Within SevenNet-0 (machine-learned potential), SnGe6Pb (space group P3m1, no. 156) is found to have a c44 of 8.63 GPa, a νH of 0.391, an aggregate compressional wave velocity VP of 3.042 km s⁻¹, a transverse sound velocity vt of the polycrystalline aggregate of 1.287 km s⁻¹ and a Debye temperature from elastic wave velocities of 142.8 K.
InAlO3 (space group R3m) was studied in PBE+D3(BJ) (remark: doubtful), where its orientationally averaged effective hole mass (harmonic average) equals 2.463 mₑ.
Al6P5As (space group Cm, no. 8) was studied in GFN1-xTB (tight binding), where its Debye temperature from elastic wave velocities equals 454.2 K.
Within PET-OMat-S (machine-learned potential), ordered Ta0.2Nb0.8N (space group P-6m2, no. 187) is found to have a bulk elastic modulus of 322 GPa.